First-principles data

Compound, Space group, Case, Theory, Remark, Result
Li on free-standing pristine 1L 1H-MoS₂ under +4% biaxial strain (tensile), -, "adsorption site, 81-atom periodic sheet", HSE06+rVV10 on r2SCAN+rVV10 geometries, the spin state depends on the k-mesh, HOMO energy referenced to vacuum at the atom-bearing face -4.86 eV; LUMO energy referenced to vacuum at the atom-bearing face -4.53 eV
H in an interstitial site at the (101) twin boundary of MnP-structured NiSi, -, 1 solute atom per 1.01 nm², DFT-PBEsol, not checked against measurements; the fracture surfaces are metastable, "solute-induced change in the work of separation per solute atom in the Rice-Wang model, solute staying where cleavage leaves it (negative = embrittling) -0.41 eV"
bare AlN (101̄0) substrate, -, "C atom (bonded to 3 H and C; one of 2 alike) of intact adsorbed acetylacetone (enol), adsorbate coverage of 1.08 per nm²", HSE06 ΔSCF on r2SCAN+rVV10 geometries, "not checked against measurements; at best metastable, as a reacted form is lower", "carbon 1s core-electron binding energy shift (ΔCEBE) relative to the C site bonded to 3 H and one C in gaseous H(acac), 1.50 Å from its non-hydrogen neighbor -0.85 eV"
the gas-phase dissociative ionization e⁻ + BH(OiPr) → B(OiPr) + H⁺ + 2 e⁻, -, -, CCSD(T)//ωB97X-D3(BJ), not checked against measurements, 0 K thermochemical threshold energy 15.89 eV
gas-phase reaction GaMe2(NHEt) → GaHMe2 + HN=CHMe, -, -, r2SCAN-D4//PBE0-D3(BJ), not checked against measurements; the saddle lies below the separated products, "HTS − H_reactants at 298 K, single step 130.2 kJ/mol"
hexagonal YAl₃, No. 194, 0.2 at.% Y-rich, RPBE + transition-state theory with r2SCAN vibrations, the same calculation in r2SCAN missed its lab check on diffusion in compounds; a lower path may exist, activation energy for net-transport (non-tracer) diffusion of whole formula units in the basal plane at 300 °C 2.62 eV; log10 of the mass-transport (not tracer) diffusion coefficient of whole formula units in cm²/s at 100 °C in the basal plane -36.6; log10 of the mass-transport (not tracer) diffusion coefficient of whole formula units in cm²/s at 300 °C in the basal plane -24.2; log10 of the mass-transport (not tracer) diffusion coefficient of whole formula units in cm²/s at 400 °C in the basal plane -20.8
bare (110) face of tungsten, -, "bis(cyclopentadienyl)dihydridomolybdenum adsorbed on a full inhibitor layer of bis(dimethylamino)dimethylsilane (bound by SiMe2(NMe2)2 → SiC4H12N* + C2H6N*; 1.3 per nm²), less one molecule per cell,, 1.48 nm² periodic slab, gas held at 10 Pa", transition-state theory on rev-vdW-DF2//r2SCAN+rVV10, not checked against measurements; with estimated vibrations, "log10 of the equilibrium site occupancy (fraction of sites) by the intact molecule at 250 °C, neglecting reactions 0.0"
"t-HfO₂ (110) slab in vacuum (P42/nmc, 6 cation layers)", -, "indexing cell 3.6 × 3.6 × 5.2 Å, biaxial strain: -1.5%, adsorbates: none", HSE06 on r2SCAN+rVV10 geometries, this method missed its lab check; it may have no barrier to the lower form; only metastable; the k-mesh can miss a band edge, E_vac − E_VBM(bulk) averaged over both surfaces 9.14 eV
gas-phase reaction SiH3(NCO) → SiH3 + NCO, -, -, ωB97M(2)//PBE0-D3(BJ), not checked against measurements, ΔH_diss(298 K) of the bond 488.5 kJ/mol
a-InGaO (In:Ga = 1:2), -, "Ga atom (neighbours O at 1.79, 1.83 and 1.88 Å; nearest metal Ga at 2.85 Å; 1.74 Å from the defect) at an O vacancy (charge +1; the missing O was bonded to 2 Ga; nearest metals Ga at 1.7 Å, Ga at 1.9 Å, Ga at 2.6 Å, In at 3.3 Å and In at 3.6 Å)", LAK on r2SCAN geometries, a learned potential made the glass; this form is never the stable one in HSE06, l = 0 component of the spin population in the atom's PAW augmentation sphere 0.036 electrons; l = 1 projected spin population in the atom's PAW augmentation sphere 0.070 electrons; d component of the site-projected spin magnetisation (PAW sphere) 0.016 electrons
the gas-phase dissociative ionization e⁻ + BeF2 → BeF⁺ + F + 2 e⁻, -, -, CCSD(T)//ωB97X-D3(BJ), not checked against measurements, 0 K thermochemical threshold energy 16.27 eV
dissociation of adsorbed CHC into adsorbed C2 and H on Rh(111), -, -, harmonic transition-state theory on rev-vdW-DF2, this method missed its lab check on barriers, log10 of the forward rate coefficient in s⁻¹ at 200 °C 0.6; log10 of the forward rate coefficient in s⁻¹ at 300 °C 2.9; log10 of the forward rate coefficient in s⁻¹ at 400 °C 4.5; log10 of the reverse reaction rate per site in s⁻¹ at unit coverages and 300 °C 6.9
trigonal Te, P3121, "interstitial Cl, with the pure elements as reservoirs", DFT-HSE06, an unsure finite-size correction; a lower state may be missing; not checked against measurements, defect formation energy at mid-gap 0.98 eV; defect charge state q (EF at midgap) 1 e; ΔEf(q = +1) with the Fermi energy at the VBM 0.62 eV; ΔEf(q = -1) with the Fermi energy at the VBM 1.60 eV
reaction HI* + O* → OH* + I* on Cu(111), -, -, harmonic transition-state theory on optB88-vdW//rev-vdW-DF2, "the same calculation in rev-vdW-DF2 missed its lab check on barriers; probably too high; no saddle, as the path falls straight to the products", log10 of the reverse reaction rate per site in s⁻¹ at unit coverages and 300 °C -3.6
"initially bare TiN(100), after adsorbing 11.2 F per nm²", -, "reaction HF(g) → F(surface) + 1/2 H2(g), 0.71 nm² cell", RPBE//r2SCAN+rVV10, not checked against measurements; the slab may be too thin, "integral reaction energy at this coverage, averaged from zero coverage -1.04 eV"
gas-phase reaction SnMe3(NHEt) → SnHMe3 + HN=CHMe, -, -, ωB97M(2)//PBE0-D3(BJ), not checked against measurements, "HTS − H_reactants at 298 K, single step 245.6 kJ/mol"